DFT results

monoclinic HfTiCo2B6 [C2/m] (periodic 2/2 multilayer) was studied in r²SCAN, where its mean distance from Ti to its 12 nearest neighbours equals 2.395 Å and its mean distance from Hf to its 12 nearest neighbours equals 2.424 Å.
monoclinic ordered Hf1.5Ti1.5Al [P2_1/m] (periodic 2/2 multilayer) was studied in r²SCAN, where its mean distance from Ti to its 12 nearest neighbours equals 2.949 Å and its mean distance from Hf to its 12 nearest neighbours equals 3.006 Å.
Within PBEsol, monoclinic Au4TiCu [C2/m] (periodic 2/2 multilayer) is found to have a mean distance from Ti to its 12 nearest neighbours of 2.830 Å.
Y6HfTiO2 [Pmma] (2 + 2 superlattice) was studied in PBEsol, where its mean distance from Ti to its 12 nearest neighbours equals 3.342 Å.